DFT results

Pca2₁ ZrO$_{2}$ with Al on 6.25% and W on 3.12% of the cation sites, relaxed lattice parameters and positions (zero stress), one Zr$_{29}$Al$_{2}$WO$_{64}$ SQS, no configurational averaging; HSE06; ⟨ε^S⟩, static relative permittivity: 28.7; ε$_{a}$ at fixed strain (static, long axis): 20.3; ε$_{22}$(0), electronic plus ionic, at fixed strain: 30.4; low-frequency dielectric constant along [001], the polar axis, at constant strain: 35.2
O-deficient, Al-doped monoclinic ZrO$_{2}$ (P21/c), 6.25% of cation sites holding Al and 1.56% of O sites empty for charge neutrality, relaxed lattice parameters and positions (zero stress), one Zr$_{30}$Al$_{2}$O$_{63}$ SQS, no configurational averaging; HSE06; ⟨ε^S⟩, static relative permittivity: 18.6; minimum principal static dielectric constant (clamped, constant strain): 16.0; ε$_{2}$^S (static, ε$_{1}$^S ≤ ε$_{2}$^S ≤ ε$_{3}$^S, principal values): 19.0; largest principal static dielectric constant at fixed strain: 20.8
Hf$_{0.5}$Zr$_{0.5}$O$_{2}$ with the monoclinic P21/c crystal structure, film constrained in plane to the (001) net of the polar phase, biaxially strained by -1%, own lowest-energy orientation, alloy modeled by one Hf$_{16}$Zr$_{16}$O$_{64}$ SQS; PBEsol (remark: not checked against measurements); ⟨ε^S⟩, static relative permittivity: 18.9; ε$_{⊥}$ at constant strain (long axis ∥ film normal, twofold axis in the film plane): 15.8; tr(ε$_{∞}$)/3: 5.16; minimum principal static dielectric constant (clamped, constant strain): 15.5; ε$_{2}$^S (static, ε$_{1}$^S ≤ ε$_{2}$^S ≤ ε$_{3}$^S, principal values): 20.0; largest principal static dielectric constant at fixed strain: 21.1
tetragonal (P42/nmc) ZrO2 with Ti on 12.5% of the cation sites, clamped to the polar phase's (001) plane at 0% biaxial strain, in its own lowest orientation, one quasi-random Zr28Ti4O64 cell; r2SCAN+rVV10 (remark: this method missed its lab check; the tetragonal cell is distorted, and is tetragonal only on average; linear only in small fields); ⟨ε^S⟩, static relative permittivity: 52.7; out-of-plane static permittivity at fixed strain, fourfold axis in plane: 65.8; minimum principal static dielectric constant (clamped, constant strain): 19.0; ε$_{2}$^S (static, ε$_{1}$^S ≤ ε$_{2}$^S ≤ ε$_{3}$^S, principal values): 55.4; largest principal static dielectric constant at fixed strain: 83.6